{"formula": "Si DB backed by three Si atoms near the Si(001)/Al2O3 interface", "case": "0.5 Å into the Si from interface 2, the lower (001) face of Si against Al2O3, total charge 0, reaction: among the atoms of Si-Cl + H2O, a step that breaks Si-Cl, Al-O and O-H and forms Si-O, Al-Cl and O-H", "xc": "r2SCAN+rVV10 + transition-state theory with a kT/h prefactor", "remark": "one path at one site in one model; a more direct path may be much lower; the products have a lower arrangement; not checked against measurements", "log10 of the reverse-reaction rate per second with zero-point vibrational energy correction, 125 °C": -0.3, "log10 of the reverse-reaction rate per second with zero-point vibrational energy correction, 400 °C": 5.3}
{"formula": "O vacancy near the SiO2/Si(001) interface (model 3)", "case": "5.7 Å into the amorphous SiO2 from interface 1, total charge 0, reaction: Si-Si + a free H atom → Si• + H-Si, or a bridge of H", "xc": "LC-ωPBE + transition-state theory with a kT/h prefactor", "remark": "one path at one site in one model; not checked against measurements", "log10 of the reverse-reaction rate per second with zero-point vibrational energy correction, 125 °C": -13.0, "log10 of the reverse-reaction rate per second with zero-point vibrational energy correction, 400 °C": -2.2}
{"formula": "SiO2 on Si0.5Ge0.5(001) strained to Si", "case": "Si dangling bond (backed by two Si and one Ge, a centre of the Pb family) near the interface, 0.9 Å into the Si0.5Ge0.5 from interface 1, total charge 0, reaction: Si• + NH3 → Si-NH2 + H", "xc": "RPBE + transition-state theory with a kT/h prefactor", "remark": "one path at one site in one model; the bonds that change differ from those named; the released atom ends up bonded, not free; may include a change elsewhere in the stack; the products have a lower arrangement; not checked against measurements", "log10 of the reverse-reaction rate per second with zero-point vibrational energy correction, 125 °C": 8.5, "log10 of the reverse-reaction rate per second with zero-point vibrational energy correction, 400 °C": 10.5}
{"formula": "a Si dangling bond (backed by two Si and one O) near the interface of HfO2 on Si(001)", "case": "0.6 Å into the Si from interface 2, the lower (001) face of Si against HfO2, total charge 0, reaction: Si• + H2O → Si-OH + H", "xc": "r2SCAN+rVV10 + transition-state theory with a kT/h prefactor", "remark": "one path at one site in one model; the released atom ends up bonded, not free; more than one step, with one saddle converged; not checked against measurements", "log10 of the reverse-reaction rate per second with zero-point vibrational energy correction, 125 °C": -2.6, "log10 of the reverse-reaction rate per second with zero-point vibrational energy correction, 400 °C": 3.9}
{"formula": "threefold-coordinated Si atom with one dangling bond and three O neighbours, near the interface between SiO2 and Si0.75Ge0.25(001) strained to the Si lattice", "case": "3.6 Å into the amorphous SiO2 from interface 2, total charge 0, reaction: Si• + H2S → Si-SH + H", "xc": "LC-ωPBE + transition-state theory with a kT/h prefactor", "remark": "one path at one site in one model; not checked against measurements", "log10 of the reverse-reaction rate per second with zero-point vibrational energy correction, 125 °C": 9.4, "log10 of the reverse-reaction rate per second with zero-point vibrational energy correction, 400 °C": 11.0}